First-principles data

When CdGe₂Cl₆ [No. 12] is calculated with r²SCAN+rVV10, the mean distance from the Cl site to its 3 nearest neighbours is 2.708 Å. When BiSbTe2Cl2 [Pm] is calculated with HSE06+D3, the mean distance from the Cl site to its 3 nearest neighbours is 2.942 Å. We ran HSE06+D3 on LiYCl4 [C2/m] and found that its mean distance from the Cl site to its 3 nearest neighbours is 2.630 Å.